{"formula": "cubic ZrSrO3", "xc": "hybrid DFT (HSE06)", "calculated Eg [eV]": 4.88}
{"formula": "AlSbO3", "sg": "R-3", "case": "F on O's site", "xc": "the study of a defect in HSE06 (with r2SCAN+rVV10's lattice and size correction)", "defect acceptor ionization energy EA − EV calculated with HSE06 [eV]": 3.34, "ionisation energy of the defect's deepest level with respect to the nearer band edge (HSE06) [eV]": 1.77, "ionisation energy of the F donor (E_CBM − ED) from HSE06 [eV]": 1.77}